First-principles data

According to DFT-HSE06, the (101) surface of tetragonal barium titanium oxide (Ba₃Ti₂O₆) (space group I4/mmm, tetragonal) (3.9 Å film) (remark: doubtful: it includes the strain energy of another functional's geometry) has an E_surf of 0.80 J m⁻².
At the DFT-PBEsol level, monoclinic Pt₃S₂Se₂Te₂ (space group C2/m, monoclinic) shows a calculated energy band gap of 0.00 eV.
According to DFT-PBEsol, the (001) surface of orthorhombic Ir₂Ni intermetallic (space group Pnma, orthorhombic) (15.8 Å film) has an electronic density of states near the Fermi level (within about 0.2 eV) of 1.518 states/eV per atom.
According to DFT-r2SCAN, a substitutional cesium impurity at the barium site (CsBa) in tetragonal barium zinc gallium phosphide (BaZn₂GaP) (space group I4mm, tetragonal) (1 in 5) has an electronic density of states near the Fermi level (within about 0.4 eV) of 0.187 states/eV per atom.